surface reaction Mo((CH3)3CN)2(ads) → Mo((CH3)3CN)(ads) + (CH3)3CN(ads) on Mo(321); harmonic transition-state theory on optB88-vdW//rev-vdW-DF2 (remark: the same calculation in rev-vdW-DF2 missed its lab check on barriers); log₁₀ of the forward rate constant kf (s⁻¹) at 200 °C: 6.6; log₁₀ of the forward rate constant kf (s⁻¹) at 300 °C: 7.7; log₁₀ of the forward rate constant kf (s⁻¹) at 400 °C: 8.6; common logarithm of the rate constant of the back reaction in s⁻¹ per site, at 300 °C and unit coverages: 6.4